With DD-PBE0 on HSE06 geometries, we obtain for Na on Sr's site next to Na on Sr's site in tetragonal SrTiO3 (space group I4/mcm) (charge -1, spin 1/2, about C1 symmetry) (remark: this charge is never the stable one; some of the distortion may be the host's own) a net spin on all the Na atoms of 0.00 electrons, a net spin on all the O atoms of 1.08 electrons, a net spin on all the Sr atoms of -0.01 electrons and a net spin on all the Ti atoms of -0.07 electrons.